First-principles data

- tetragonal Ru5GeSi4 (space group P4/mmm, no. 123): r2SCAN meta-GGA average volume per atom 13 A^3/atom